antipolar orthorhombic (Pbca) Hf0.5Zr0.5O2 with Ba on 6.25% of the cation sites and compensating vacancies on 3.12% of the O sites, clamped to the polar phase's (111) plane at +2% biaxial strain, in its own lowest orientation, one quasi-random Hf15Zr15Ba2O62 cell | r2SCAN+rVV10 | volume per cation site: 34.82 Å³ | mean in-plane stress (positive if tensile): 6.6 GPa